Computed values

When interstitial F next to interstitial H in monoclinic HfO2 [P21/c] (charge -1, spin 1/2, about C1 symmetry, nucleus: Hf with 7 O at 2.04 to 2.25 Å, 3.52 Å from the atom with the most spin) is calculated with PBEsol on HSE06 geometries (remark: hardly checked against measurements for such a metal; this charge is never the stable one; the orbital term is left out, and may be large; the isotropic part lacks core polarization), the ¹⁷⁷Hf Fermi contact hyperfine interaction is 10.6 MHz and the axial part (A∥ − A$_{iso}$)/2 of the ¹⁷⁷Hf hyperfine tensor is -0.47 MHz.